Simulation summary

r2SCAN+rVV10 run on unsupported 6-cation-layer Hf0.5Zr0.5O2 (010) slab cleaved from the monoclinic P21/c phase, Hf and Zr ordered on alternate planes, bare slab with its in-plane cell relaxed, areas taken before relaxation (remark: not checked against measurements) finished: lower principal in-plane strain from the bulk's lattice (positive if tensile) = -2.06 %, higher principal in-plane strain from the bulk's lattice (positive if tensile) = 0.20 %, energy gained by relaxing the in-plane lattice = 13.4 meV per cation
r2SCAN+rVV10 run on free-standing (010) slab of polar orthorhombic (Pca21) HfO2 with 6 cation layers, polar c direction, relaxed lateral lattice parameters, as-cut area basis, both faces bare (remark: not checked against measurements) finished: lower principal in-plane strain from the bulk's lattice (positive if tensile) = -0.69 %, higher principal in-plane strain from the bulk's lattice (positive if tensile) = 1.06 %, energy gained by relaxing the in-plane lattice = 4.4 meV per cation